Simulation summary

yttrium dialuminide (I4₁/amd), compare: structure; PBEsol against the same structure relaxed again; PBEsol total energy minus that of the lower structure in the attempt's report 153 meV/atom